Calculated properties

Crystal  Space group  Case  Theory  Result  experiment
hexagonal Al2Os  P6422, no. 181  ISPIN = 1  r2SCAN meta-GGA  density ρ 9.76 g/cc; cohesive energy 5.71 eV per atom  -
PbNd2Si2S8  Cc  -  r2SCAN meta-GGA  density ρ 4.27 g/cc; energy above the lowest-energy combination of other phases -14 meV per atom  PbNd2Si2S8 (R-3c): density 4.389 g/cm³ (powder, calculated from X-ray cell)
hexagonal Al3Ag2Ca  P6/mmm, no. 191  -  r2SCAN meta-GGA  density ρ 4.86 g/cc; energy above the lowest-energy combination of other phases -29 meV per atom; cohesive energy 3.41 eV per atom; DOS at E_F 0.25 per eV per atom  -
TaSb2  C2/m  -  r2SCAN meta-GGA  density ρ 10.32 g/cc; energy above the lowest-energy combination of other phases -52 meV per atom; cohesive energy 4.49 eV per atom; DOS at E_F 0.11 per eV per atom  -
rhombohedral Ba6MgHfB6O18  R-3, no. 148  -  r2SCAN meta-GGA  density ρ 5.22 g/cc; energy above the lowest-energy combination of other phases 19 meV per atom; cohesive energy 6.46 eV per atom  -
monoclinic BiDyBr6  C2, no. 5  -  rev-vdW-DF2  density ρ 5.05 g/cc; energy above the lowest-energy combination of other phases 4 meV per atom  -
cubic CdNiSc4  F-43m, no. 216  -  r2SCAN meta-GGA  density ρ 4.65 g/cc; energy above the lowest-energy combination of other phases 1 meV per atom; cohesive energy 3.94 eV per atom; DOS at E_F 0.98 per eV per atom  -
monoclinic SnNaF5  C2/c, no. 15  -  r2SCAN meta-GGA  density ρ 3.65 g/cc; cohesive energy 4.07 eV per atom  -
MgTi4N5  I4/m  -  r2SCANh  density ρ 5.04 g/cc; energy above the lowest-energy combination of other phases -2 meV per atom  -
orthorhombic Sc4AsS2  Pnma, no. 62  -  r2SCAN meta-GGA  density ρ 3.99 g/cc; energy above the lowest-energy combination of other phases 14 meV per atom; cohesive energy 5.23 eV per atom; DOS at E_F 0.49 per eV per atom  -
Tb2TiAl9  P4/mmm  -  r2SCAN meta-GGA  density ρ 4.72 g/cc; energy above the lowest-energy combination of other phases 44 meV per atom; DOS at E_F 0.25 per eV per atom  -
orthorhombic Sc4O4Te3  Amm2, no. 38  -  r2SCAN+rVV10  density ρ 5.41 g/cc; energy above the lowest-energy combination of other phases 186 meV per atom; cohesive energy 5.86 eV per atom; DOS at E_F 0.08 per eV per atom  -
trigonal ordered Sr0.5Ca0.5La4Si3O13  P3, no. 143  -  r2SCAN meta-GGA  density ρ 5.18 g/cc; energy above the lowest-energy combination of other phases 1 meV per atom; cohesive energy 6.83 eV per atom  -
tetragonal MoZrN  P4/nmm, no. 129  -  OFR2  density ρ 8.36 g/cc; DOS at E_F 0.41 per eV per atom  -
AcBiOTe2  P4/nmm  -  optB86b-vdW  density ρ 7.74 g/cc; energy above the lowest-energy combination of other phases 60 meV per atom  -
CuBe8Ge4Si3P16  I-4  -  r2SCAN meta-GGA  density ρ 3.07 g/cc; energy above the lowest-energy combination of other phases 62 meV per atom; cohesive energy 4.00 eV per atom; DOS at E_F 0.22 per eV per atom  -